Task: estimate the r2SCAN+rVV10 result for Hg1 I4 K2 Pb1 (C2/m).
Answer: V$_{zz}$(Hg) -7.83 ×10²¹ V/m², EFG asymmetry (Hg) 0.46, modulus of the mercury nuclear quadrupole coupling e²Qq/h 73.3 MHz and highest-frequency Hg NQR line 37.9 MHz